DFT-PBEsol run on L12 MnNi3 (space group Pm-3m), substitutional Sn on the Ni site (Sn_Ni), 1/24 substitution finished: DOS within ~0.4 eV of E_F = 1.019 states/eV per atom, spin polarization P close to the Fermi level = 18.01 %, largest single-site spin moment (m_max) = 3.138 Bohr magnetons
HSE12s run on SrY3Zn4 (space group P4/mmm), neutral H in an interstitial position (H_i), supercell size: 32 atoms finished: DOS within ~0.4 eV of E_F = 0.600 states/eV per atom
LAK run on Mg2P2Pt5 (space group P4/mmm) finished: DOS within ~0.4 eV of E_F = 0.283 states/eV per atom
DFT (LDA) run on PdAu14In (space group Amm2), neutral Au vacancy (site 6 of 7), 32-atom cell finished: DOS within ~0.4 eV of E_F = 0.282 states/eV per atom
DFT-PBEsol run on CuFe2Hf2 (space group C2/c) finished: DOS within ~0.4 eV of E_F = 1.057 states/eV per atom
DFT-PBEsol run on Fe3Ge2Zr (space group P6_3/mmc) finished: DOS within ~0.4 eV of E_F = 0.626 states/eV per atom, spin polarization P close to the Fermi level = -7.26 %, largest single-site spin moment (m_max) = 2.580 Bohr magnetons
r²SCAN+D3(BJ) run on Ca3Pd2 (space group R-3), neutral B in an interstitial position (B_i), supercell size: 30 atoms finished: DOS within ~0.4 eV of E_F = 0.429 states/eV per atom
DFT (LDA) run on RhRuZr2 (space group Amm2) finished: DOS within ~0.4 eV of E_F = 0.527 states/eV per atom